Calculated properties

| formula | symmetry | system | theory | remark | result |
|---|---|---|---|---|---|
| Al<sub>3</sub>Ir | No. 194 | freestanding 0.46-nm-diameter nanowire oriented along the [10-10] direction, modeled as a periodic Al<sub>6</sub>Ir<sub>2</sub> cell of 8 atoms | PBEsol on rescaled r2SCAN geometries | this method missed its lab check on elements' work functions; partly reconstructed from the ideal cut | Φ 3.58 eV |
| OsAl | No. 221 | free-standing (110) slab, 1.48 nm thick,, thickness of 7 atomic planes | PBEsol on rescaled r2SCAN geometries | this method missed its lab check on elements' work functions | Φ 4.97 eV |
| Au | No. 225 | free-standing (111) slab, 1.19 nm thick,, 5 atomic layers thick, top surface covered by an ordered hydrogen overlayer at 6.8 atoms nm⁻² | RPBE on rescaled r2SCAN geometries | this method missed its lab check on elements' work functions | mean work function φ (upper and lower surfaces) 4.92 eV |
| adlayer of acac on Al/Cu-terminated η2-CuAl(001) (axes b < c < a) | - | 1.23 nm² cell, acac: acetylacetonate | rev-vdW-DF2 | - | work function for an areal density of 0.8 adsorbates per nm² 3.36 eV; mean net charge per adsorbate from Bader analysis, coverage 0.8 per nm² -1.05 e; work function for an areal density of 1.6 adsorbates per nm² 2.94 eV; mean net charge per adsorbate from Bader analysis, coverage 1.6 per nm² -1.08 e; work function for an areal density of 2.4 adsorbates per nm² 2.72 eV; mean net charge per adsorbate from Bader analysis, coverage 2.4 per nm² -1.11 e |